r2SCAN+rVV10 predicts that Ca2Pb (Pnma) has a volume per atom of 32 Å^3/atom.
HSEsol gives Ag2SiTe2Se (Cmc21, #36) an optical permittivity ε_opt of 8.63, a lowest zone-centre optical mode frequency of 24 cm-1 and a max. Gamma-point phonon frequency (incl. LO/TO splitting) of 406 cm-1.
rev-vdW-DF2 gives alpha-TiNBr (Pmmn, #59) a formation energy from the elements of -1.5 eV atom⁻¹.
r2SCAN+rVV10 gives Cr3FeTb4O12 (P2/m, #10) (remark: 4f moments left out) a maximum on-site magnetic moment of 3.82 Bohr magnetons, a magnetization of 0.00 T and an energy advantage of parallel spin alignment over the best alternative arrangement of -37 meV per magnetic atom.
phonons at Γ and the response to a field (r2SCAN) predicts that Ga4HgP4Se (R3m, #160) has an AMSET input static dielectric constant ε0 of 14.0 and an effective POP energy of 15 meV.
DFT-r2SCAN predicts that Ni3Fe3Mn2 (P-4m2, #115) has a volume per atom of 12 Å^3/atom.
DFT-r2SCAN predicts that the (102) surface of LaNiC (P42/mmc) (no spin) has an electron work function of 2.8 eV.
r2SCAN+rVV10 gives a Bi3Au2(10-14) slab (P63/mmc, #194) a surface energy σ of 0.7 J m-2.